Simulation summary

Compound; Symmetry; System; Theory; Result
Ba11Cd8Bi14; C2/m; gap: HSE06; Meep, on r²SCAN; "best focus (BF) difference between two pitches on the photomask 15.0 nm; image contrast of the mask's dense lines 93.4 %"
monoclinic AgScW2O8; C2/m; -; r²SCAN with independent particles and HSE06's gap, at long wavelengths; "long-wavelength birefringence in the independent-particle approximation 0.052; index of refraction n(λ → ∞) at the independent-particle level 2.21"